{"formula": "monoclinic Co2NiSi6", "sg": "C2/m", "case": "neutral hydrogen interstitial defect (H_{i}), 36-atom cell, from the pure elements", "xc": "DFT-LDA", "remark": "doubtful: it includes the strain energy of another functional's geometry", "defect formation enthalpy ΔHf [eV]": 0.5}
{"formula": "trigonal Sn3GeSi2", "sg": "P3m1", "case": "neutral antisite germanium on the tin sublattice (Ge_{Sn}) (next to 3 Si and 1 Sn), 24-atom cell, from the pure elements", "xc": "SevenNet-0 (machine-learned potential)", "defect formation enthalpy ΔHf [eV]": -0.2}
{"formula": "Zn2SSe", "sg": "P-4m2", "case": "neutral S vacancy, 32-atom cell, from the pure elements", "xc": "GGA-PBE", "defect formation enthalpy ΔHf [eV]": 3.5}
{"formula": "LiBr", "sg": "I4/mmm", "case": "neutral H interstitial, under +2% of biaxial strain in the (001) plane, 32-atom cell, Br-rich", "xc": "GGA-PBE", "defect formation enthalpy ΔHf [eV]": 2.5}
{"formula": "rhombohedral scandium aluminate", "sg": "R32", "case": "neutral aluminum-site vacancy (V_{Al}), 40-atom cell, from the pure elements", "xc": "r2SCAN+rVV10", "remark": "doubtful: it includes the strain energy of another functional's geometry", "defect formation enthalpy ΔHf [eV]": 12.8}
{"formula": "Si7Ge", "sg": "Cm", "case": "neutral Ge-on-Si antisite (site 7 of 7), 32-atom cell, Si-rich", "xc": "optB88-vdW", "remark": "doubtful: it includes the strain energy of another functional's geometry", "defect formation enthalpy ΔHf [eV]": -0.2}
{"formula": "Ba3N", "sg": "P-31m", "case": "neutral B interstitial, 24-atom cell, Ba-rich", "xc": "GGA-PBEsol", "defect formation enthalpy ΔHf [eV]": 0.8}
{"formula": "tetragonal niobium(IV) carbide", "sg": "I4/mmm", "case": "neutral boron interstitial defect (B_{i}), under +1.6% of biaxial strain in the (001) plane, 32-atom cell, C-rich", "xc": "PET-OMat-S (machine-learned potential)", "defect formation enthalpy ΔHf [eV]": 2.4}
{"formula": "monoclinic W4SSe7", "sg": "Pm", "case": "neutral tungsten-site vacancy (V_{W}) (site 2 of 4), 24-atom cell, from the pure elements", "xc": "r2SCAN+rVV10", "defect formation enthalpy ΔHf [eV]": 5.0}
{"formula": "tetragonal KNaLi2Se2", "sg": "P4mm", "case": "neutral antisite sodium on the potassium sublattice (Na_{K}), 24-atom cell, from the pure elements", "xc": "GGA-PBE", "defect formation enthalpy ΔHf [eV]": 0.1}
{"formula": "Nb", "sg": "Im-3m", "case": "neutral N interstitial, 32-atom cell, from the pure elements", "xc": "MACE-MPA-0 (machine-learned potential)", "defect formation enthalpy ΔHf [eV]": -2.7}
{"formula": "tetragonal BeNi", "sg": "P4/mmm", "case": "neutral hydrogen interstitial defect (H_{i}), under -0.8% of biaxial strain in the (001) plane, 32-atom cell, Be-rich", "xc": "GGA-PBEsol", "defect formation enthalpy ΔHf [eV]": 0.7}